DFT results

| Formula | Case | Method | Remark | Result |
|---|---|---|---|---|
| otherwise H-passivated Si(001)-(2×1) surface | band of the Si-Si stretch of SiH2 bonded to Cl and Si (mixed with the motion of the slab's own bonds; one mode per cell) at the reacting site after the step SiH2Cl2(g) → SiH2Cl* + Cl* (at the two atoms of one dimer (bare Si and bare Si)), 2.4 nm² surface cell | PBEsol | not checked against measurements; the product may have lower forms; rough, from few k-points | infrared intensity (per cell, summed over both in-plane directions) 3.8 km/mol |
| alpha-cristobalite SiO$_2$ (101) surface carrying 4.9 × 10¹⁴ single silanols/cm² | band of the Hf-O stretch of OH bonded to Hf (mixed with the motion of the slab's own bonds; the highest in wavenumber of 3 such; one mode per cell) at the reacting site before the step Hf-O-H* + ZrCl4 → Hf-O-ZrCl3* + HCl (earlier: HfCl4 binds at O-H and loses Cl as HCl, then H2O replaces the grafted group's Cl with OH, releasing HCl (three times)), 1.6 nm² surface cell | PBEsol | not checked against measurements; less sure, as it couples to atoms that were held | infrared intensity (per cell, field normal to the surface) 79 km/mol |